According to HSE06 with spin-orbit coupling, In₂GeSe (I4̄2d, tetragonal) has a HSE06 band gap including spin–orbit coupling of 0.32 eV and a signed inversion gap at the HSE06 level (positive if normal, negative if inverted) of 0.34 eV.
According to r2SCANh, Ca₃Ga₃TaSi₂O₁₄ (P321, trigonal) has a magnetic moment of 0.00 μ_B/atom.
At the DFT-r2SCAN level, PrAlGe (I4₁md, tetragonal) shows a ΔH_f of -0.78 eV per atom.
At the DFT-r2SCAN level, Rh₃CdB(111) (Pm3̄m, cubic) shows an E_surf of 1.90 J/m².
At the DFT-r2SCAN level, AgCu2NbSe4 (P-42m) shows a cell volume per atom of 24.8 Å^3/atom.
At the perturbation theory (r2SCAN) level, Cu₂BeSiS₄ (I4̄2m, tetragonal) shows an electronic contribution to the dielectric constant as entered in AMSET of 6.6.
According to Boltzmann equation in r2SCAN+U, Mg₃NiO₄ (I4/mmm, tetragonal) (temperature: 300, grain: 20) has a r2SCAN+U BTE mode-averaged phonon linewidth normalized by frequency at 300 K of 0.87 % and a proportion of κ_lat due to intermode phonon tunnelling at 300 K (Boltzmann transport, r²SCAN+U) of 1.55 %.
At the DFT-HSE06 level, Al4TiO8 (C2/m) shows a computed band gap E_g of 4.19 eV.